| Formula | Space group | Theory | Formation energy [eV/atom] | experiment |
|---|---|---|---|---|
| vacancy-ordered double perovskite rubidium hexachlorohafnate | Fm-3m, #225 | r2SCAN+rVV10 | -2.4 | - |
| Rh3Bi2Se2 | C2/m | r2SCAN | -0.4 | - |
| NiAs-type RhBi | - | r2SCAN | -0.2 | - |
| chalcopyrite silver selenogallate | - | r2SCAN | -0.5 | formation enthalpy -0.6203 eV/atom (298 K, EMF) |